Pt11 Ru1 Tm4 [P4/m, no. 83] by DFT (r2SCAN) → cell volume per atom 17 Å³/atom